Simulation summary

## Zr2AlC (R-3m, No. 166), (11-20) slab, 6.6 Å thick
DFT-PBEsol results
near-Fermi-level density of states (DOS, window half-width ≈ 0.2 eV): 0.808 states/eV per atom

## MgSc3In2 (P4/mmm, No. 123), (110) slab, 10.0 Å thick
SCAN+rVV10 results
near-Fermi-level density of states (DOS, window half-width ≈ 0.2 eV): 0.949 states/eV per atom

## BaPdZnAl (R3m, No. 160), (11-20) slab, 4.4 Å thick
DFT-HSE06 results
near-Fermi-level density of states (DOS, window half-width ≈ 0.2 eV): 0.640 states/eV per atom

## orthorhombic Cu3Ge, (100) slab, 6.2 Å thick
DFT-r2SCAN results
near-Fermi-level density of states (DOS, window half-width ≈ 0.2 eV): 0.383 states/eV per atom

## Sc3RhCo2 (P4/mmm, No. 123), (101) slab, 5.9 Å thick
DFT-HSE06 results
remark: doubtful
near-Fermi-level density of states (DOS, window half-width ≈ 0.2 eV): 0.328 states/eV per atom
spin polarization near E_F: 17.72 %

## CoPd, (0001) film, approx. thickness: 8 Å, orientation: {111} (parent cubic basis), substitution: Ru for outermost Pd
DFT-PBEsol results
near-Fermi-level density of states (DOS, window half-width ≈ 0.2 eV): 1.723 states/eV per atom
spin polarization near E_F: -6.72 %
maximum atom-resolved spin moment: 1.632 μ_B

## Ba2Zn (I4/mcm, No. 140), (101) slab, 11.0 Å thick
optPBE-vdW results
near-Fermi-level density of states (DOS, window half-width ≈ 0.2 eV): 1.547 states/eV per atom

## ordered Hf0.5Ti0.5Se1.75Te0.25 (Pm, No. 6), sheet, 2-layer slab
DFT (LDA) results
near-Fermi-level density of states (DOS, window half-width ≈ 0.2 eV): 0.270 states/eV per atom